Calculations on C8H4N2 (P2_1/c) with r2SCAN+D3(BJ) yield an effective mass of electrons of 2.33 m_0.

With vdW-DF2, we obtain for A15 Nb3Si (Pm-3n) (ε_biax = -2.4% in the (111) plane) an electronic DOS in a window of about ±0.2 eV centered on the Fermi energy of 1.242 states/eV per atom.